Simulation summary

Calculations on Re₂S₅SnTe (No. 156) with HSE06+D3(BJ) yield a density of states within about 0.2 eV of the Fermi level of 0.264 states/eV per atom.
With r2SCAN, we obtain for NbCo3Te4 (P-43m) a density of states within about 0.2 eV of the Fermi level of 0.689 states/eV per atom.
With PBEsol+SOC, we obtain for Cl₂F₆Fe (No. 148) (6 GPa) a density of states within about 0.2 eV of the Fermi level of 0.506 states/eV per atom, a largest spin moment on one atom of 2.162 μB and a largest orbital moment on one atom, in size of 0.089 μB.
Calculations on bismuth diselenide (BiSe₂) (No. 166) with r2SCAN yield a density of states within about 0.2 eV of the Fermi level of 0.812 states/eV per atom.
With MS0, we obtain for CoRu₄Zr₅ (No. 123) (remark: doubtful) a density of states within about 0.2 eV of the Fermi level of 0.400 states/eV per atom.
Calculations on In₃Pd₂Y₃ (No. 189) with rMS-RPBEl yield a density of states within about 0.2 eV of the Fermi level of 0.575 states/eV per atom.
With revTPSS, we obtain for dimanganese phosphide (Mn₂P) (No. 194) (remark: doubtful: it relaxed to a cell whose proportions differ from the given one's by over 8%) a density of states within about 0.2 eV of the Fermi level of 0.818 states/eV per atom.
Calculations on Dy₃GeSi₂Zn₃ (No. 189) with PBEsol yield a density of states within about 0.2 eV of the Fermi level of 2.656 states/eV per atom, a spin polarisation near the Fermi level of -82.25 % and a largest spin moment on one atom of 4.643 μB.
With PBEsol, we obtain for ordered Hf₀.₅Zr₀.₅N (No. 166) a density of states within about 0.2 eV of the Fermi level of 0.311 states/eV per atom, a mean Fermi velocity of 8.752 10⁵ m/s and an energy relative to the P-6m2 structure of -47.88 meV/atom.
With HSE06, we obtain for Ga₄Pd₂Sc (No. 166) (uniaxially strained by -1% along [112̄0]) a density of states within about 0.2 eV of the Fermi level of 0.272 states/eV per atom, an energy relative to the unstrained cell of 0.524 meV/atom and a uniaxial stress, positive in tension of -1.053 GPa.
With HSE06, we obtain for Al₂Hf₂N₅Nb (No. 166) a density of states within about 0.2 eV of the Fermi level of 0.119 states/eV per atom.
Calculations on C₄NV₄W (No. 166) with AM05 yield a density of states within about 0.2 eV of the Fermi level of 0.516 states/eV per atom.
With HSE12s, we obtain for AlB2-type niobium diboride (No. 191) (under biaxial strain of +1.2% in the (101̄0) plane) a density of states within about 0.2 eV of the Fermi level of 0.296 states/eV per atom and a mean Fermi velocity of 9.771 10⁵ m/s.
With r2SCAN, we obtain for As₂Ca₂Cl₂OTi₂ (No. 139) a density of states within about 0.2 eV of the Fermi level of 0.247 states/eV per atom, a spin polarisation near the Fermi level of 50.85 % and a largest spin moment on one atom of 0.588 μB.
Calculations on CaGaSn4 (Immm) with PBEsol yield a density of states within about 0.2 eV of the Fermi level of 0.447 states/eV per atom.
With r2SCAN, we obtain for NbNi5 (F-43m) (at 1.5 GPa) a density of states within about 0.2 eV of the Fermi level of 0.710 states/eV per atom.